yttrium(III) selenide (Y2Se3) (Pnma, #62) | r2SCAN+rVV10 | volume 24.3 Å³/atom
As2 S17 Zn14 (Cm, #8) | r²SCAN | volume 20.6 Å³/atom